Computed values

Within r²SCAN ΔSCF on r²SCAN+rVV10 geometries, an F atom (in F4Mo; bonded to Mo) of reacted MoF6 (split into F4Mo (on W) and 2 × F (on W)) on bare W(110) (coverage 0.88 per nm²) (remark: its lab check passed, but had no case like this; other products may be lower) is found to have a BE(F 1s) relative to the Fermi edge with single-line experimental calibration of 683.50 eV.

The etch step *Mo + *O → MoO(g) (the Mo is an adatom, and takes O from the terrace) on O-covered Mo(110) (0.9 O atoms per nm² on the terrace) (1.12 nm² surface cell) was studied in transition-state theory on rev-vdW-DF2//r²SCAN+rVV10 (remark: not checked against measurements; a higher saddle may lie on the way; the products lie above the transition state), where its log10 of the barrier-crossing rate constant in s⁻¹ at 25 °C equals -2.5, its log10 of the barrier-crossing rate constant in s⁻¹ at 250 °C equals 4.0 and its log10 of the barrier-crossing rate constant in s⁻¹ at 600 °C equals 7.4.